We ran PBEsol on FePTe (P21/c) and found that its theoretical Eg is 0.7 eV.
When TiPt2S2Se4 (No. 164) (biaxial ε∥ = -2%, (0001) plane) is calculated with LDA, the theoretical Eg is 0.0 eV.